Simulation summary

r2SCAN on HSE06 geometries predicts that the B_N defect in c-BN (charge +3, spin 1/2, about C1 symmetry, nucleus: B with 4 N at 1.53 to 1.61 Å, 2.32 Å from the atom with the most spin) (remark: this charge is never the stable one; in a test radical the isotropic part was over 25% off the all-electron value) has an a_iso(¹¹B) of 15.0 MHz and a dipolar hyperfine coupling T of ¹¹B (A∥ = a_iso + 2T) of 1.45 MHz.